V5Pd (C2/m) by DFT (PBEsol) => compression modulus 209 GPa
C<sub>2</sub>N<sub>2</sub>NbTi<sub>3</sub> (No. 160), -1.5% uniaxial strain along [11-20] by GFN1-xTB (tight binding) => strain energy E<sub>s</sub> 2.079 meV/atom, stress along the uniaxial loading direction (positive for tension) -5.117 GPa